Computed values

Formula  Space group  System  Functional  Total spin moment m<sub>s</sub> of the cell [Bohr magnetons]  Largest atomic spin magnetic moment [Bohr magnetons]
NiCdF6  R-3  neutral Cd-on-Ni antisite, 32-atom cell  r2SCAN  1.999  0.317